Simulation summary

crystal  measured  method  unit-cell parameter a [angstrom]  c [angstrom]
layered LCO  a = 2.817, c = 14.045 Å (layered rhombohedral)  HSE06  2.796  14.003